{"compound": "Sc3IrGa2Al3", "space_group": "P-62m", "system": "(10-10) surface, 17.2 Å film", "method": "PBEsol", "workfunction [eV]": 3.7}
{"compound": "Zr3Au2Zn4", "system": "(001) film, about 14 Å thick ({10-11} on the underlying hexagonal axes), with Cu for the outermost Zn", "method": "HSE06", "workfunction [eV]": 4.0}